ordered W₀.₅Mo₀.₅Ni [P4/mmm], using the WMoRu₂ cell parameters by SevenNet-l3i5 (machine-learned potential) -> elastic constant C11 117.9 GPa, elastic constant C12 172.1 GPa, elastic constant C13 105.6 GPa, elastic constant C33 155.3 GPa, elastic constant C44 65.96 GPa
Ni₂W [I4/mmm] by PET-OMat-S (machine-learned potential) (remark: doubtful: the cell is unstable against strain in DFT) -> elastic constant C11 225.6 GPa, elastic constant C12 304.9 GPa, elastic constant C13 191.2 GPa, elastic constant C33 414.7 GPa, elastic constant C44 119.3 GPa